{"compound": "diamond cubic Si", "space_group": "#227", "system": "substitutional Fe (Fe_{Si}), charge +1, spin 3/2, about Cs symmetry, nucleus: Si with 3 Si at 2.33 to 2.37 Å and 1 Fe at 2.36 Å, 2.36 Å from the atom with the most spin", "method": "r2SCAN on HSE06 geometries", "remark": "not fully relaxed; another electronic state than HSE06's; may be spin-contaminated; sensitive to the k-mesh; the isotropic part lacks core polarization", "²⁹Si isotropic hyperfine coupling constant [MHz]": -5.00, "anisotropic HF interaction constant b for ²⁹Si (defined by A∥ = a + 2b) [MHz]": -4.93}